compound, system, theory, remark, "Ti 2p3/2 core-level binding energy (CLBE, from the surface's pre-adsorption vacuum level, aligned to one measured peak) [eV]"
bixbyite (Ia-3) Y2O3 with a hydroxylated (111) face carrying bridging OH at an areal density of 3.1 nm⁻², "Ti atom (in Cl3Ti; bonded to 3 Cl, and to 2 O of the surface) of the adsorbed product of the step O-H* + TiCl4 → O-TiCl3* + HCl, adsorbed at a surface density of 0.52 × 10¹⁴ per cm²", HSE06 ΔSCF on r2SCAN+rVV10 geometries, "its lab check passed, but had no case like this; its calibration, in a metal, may not carry over; the product may have lower forms; less sure, as electrons probably drifted into a level that the hole pulls down; less sure for a transition metal in a compound", 460.88
"Si0.5Ge0.5(100) passivated with OH on the Si end and H on the Ge end of every dimer, switching sides from one dimer to the next in the row", "Ti atom (in Cl3Ti; bonded to 3 Cl, and to O of the surface) of the adsorbed product of the step O-H* + TiCl4 → O-TiCl3* + HCl, adsorbed at a surface density of 0.82 × 10¹⁴ per cm²", PBEsol ΔSCF on r2SCAN+rVV10 geometries, "its lab check passed, but had no case like this; one random arrangement of the alloy; its calibration, in a metal, may not carry over; the product may have lower forms; less sure, as electrons probably drifted into a level that the hole pulls down; less sure for a transition metal in a compound", 461.00